Computed values

Calculations on the (110) surface of TaMn4Al3 in P4/mmm (6.3 Å film) with DFT-r2SCAN yield a net moment of 1.5 μB/atom.

Calculations on ErNiC2 in Amm2, orthorhombic with DFT-HSE06 yield a net moment of 0.8 μB/atom.

With PBEsol+U+SOC, we obtain for PrAlO3 in Pm-3m a net moment of 0.4 μB/atom.

With DFT-HSE06, we obtain for the Cs2CrF6 (110) surface in Fm-3m, cubic (thickness t = 12.6 Å) a net moment of 0.2 μB/atom.

With DFT-PBEsol, we obtain for the Zr4MnRh3 (110) surface in P4/mmm, tetragonal (thickness t = 11.4 Å) a net moment of 0.1 μB/atom.

Calculations on the IrCo (010) surface in Pnma, orthorhombic (thickness t = 8.4 Å) with r2SCAN+rVV10 yield a net moment of 1.2 μB/atom.

With DFT-r2SCAN, we obtain for the (100) surface of Ti2Pt3Zn in C2/m (4.1 Å film) a net moment of 0.0 μB/atom.

With MS-B86bl, we obtain for the (101) surface of Hf3Mn2Pd in P4/mmm (9.0 Å film) a net moment of 0.4 μB/atom.

With HSEsol, we obtain for VTeSe4 in C2/m, monoclinic a net moment of 0.2 μB/atom.

With DFT (LDA), we obtain for K2MoCl4Br2 in C2/m, monoclinic a net moment of 0.2 μB/atom.

Calculations on the (110) surface of FePt4Zn in P4/mmm (3.9 Å film) with DFT-r2SCAN yield a net moment of 0.7 μB/atom.

Calculations on the Co3Ag2Cu2 (100) surface in I4mm, tetragonal (thickness t = 4.0 Å) with HISS yield a net moment of 0.9 μB/atom.

Calculations on the NiTa2O6 (100) surface in P4_2/mnm, tetragonal (thickness t = 7.1 Å) with DFT-PBEsol yield a net moment of 0.2 μB/atom.

With DFT-r2SCAN, we obtain for the Ba2Ag2CoO2Se2 (100) surface in I4/mmm, tetragonal (thickness t = 8.1 Å) (remark: doubtful: the cell isn't fully relaxed) a net moment of 0.3 μB/atom.

Calculations on ZnVO3 in Pnma with r2SCAN+D3(BJ) yield a net moment of 0.2 μB/atom.

Calculations on Sr3Fe2SnO9 in P-3m1, trigonal with DFT-PBEsol yield a net moment of 0.5 μB/atom.

With DFT-HSE06, we obtain for Ti2Ag3 in P4/nmm a net moment of 0.2 μB/atom.

With DFT-r2SCAN, we obtain for the (111) surface of Mn3Rh in Pm-3m (6.2 Å film) a net moment of 2.6 μB/atom.

With DFT-PBEsol, we obtain for ZrMnPt2 in I4/mmm, tetragonal a net moment of 0.9 μB/atom.

Calculations on the MnRh2Sb (100) surface in I4/mmm, tetragonal (thickness t = 6.1 Å) with DFT-HSE06 yield a net moment of 1.1 μB/atom.

Calculations on the (110) surface of LiVSi2O6 in C2/c (12.5 Å film) with rVV10 yield a net moment of 0.2 μB/atom.

With DFT-r2SCAN, we obtain for the UCu2P2 (11-20) surface in P-3m1, trigonal (thickness t = 3.8 Å) a net moment of 0.4 μB/atom.

Calculations on the (10-10) surface of RbVBr3 in P63/mmc (12.7 Å film) with DFT-PBEsol yield a net moment of 0.6 μB/atom.

Calculations on the Fe2NiAs (110) surface in I-4, tetragonal (thickness t = 12.9 Å) with DFT-PBEsol yield a net moment of 1.1 μB/atom.

Calculations on the (100) surface of Co2Ni8Zn in C2/m (18.2 Å film) with DFT-HSE06 (remark: doubtful: the run may have ended in a false, metastable or unconverged electronic or spin state) yield a net moment of 0.9 μB/atom.

Calculations on the KMnSbI6 (11-20) surface in P312, trigonal (thickness t = 15.1 Å) with DFT-r2SCAN yield a net moment of 0.6 μB/atom.

Calculations on the (100) surface of Fr2MoOCl5 in I4mm (10.9 Å film) with r2SCAN+D3(BJ)-ATM yield a net moment of 0.1 μB/atom.

Calculations on TiVO4 in Pmma, orthorhombic with r2SCAN+D3(BJ)-ATM yield a net moment of 0.2 μB/atom.

With DFT-r2SCAN, we obtain for Mn2Sn3O8 in C2/m, monoclinic a net moment of 0.8 μB/atom.

Calculations on the SrCrNiP2 (100) surface in I-4m2, tetragonal (thickness t = 3.8 Å) with optB86b-vdW+SOC yield a net moment of 0.4 μB/atom.

With DFT-PBEsol, we obtain for NaRuBi2O6 in P21/c (remark: not the ground state) a net moment of 0.3 μB/atom.

Calculations on the V2Ti2O7 (010) surface in P-1, triclinic (thickness t = 5.0 Å) with DFT-r2SCAN yield a net moment of 0.4 μB/atom.